First-principles data

crystal & case & method & remark & result \\
\hline
near-interface hydrogen interstitial in HfO2/SiO2/strained Si0.75Ge0.25(001) (lattice-matched in plane to Si) & in Si0.75Ge0.25, 6.6 Å from the lower Si0.75Ge0.25(001)/SiO2 interface (no. 4), bonded to 2 Si for q = +1 and 1 Si for q = -1 & TASK & one site in one model; the same calculation in HSE06 missed its lab check & thermodynamic charge transition level ε(+1/-1) referenced to the Si0.75Ge0.25 valence band maximum 0.40 eV \\
Ge vacancy near the interface of SiO2 on relaxed Si0.75Ge0.25(001) & 7.9 Å into Si0.75Ge0.25 from interface no. 1, site having 1 Ge and 3 Si atoms as bonding partners & HISS & one site in one model; one charge is only metastable; the same calculation in HSE06 missed its lab check & thermodynamic charge transition level ε(+2/+1) referenced to the Si0.75Ge0.25 valence band maximum -0.22 eV \\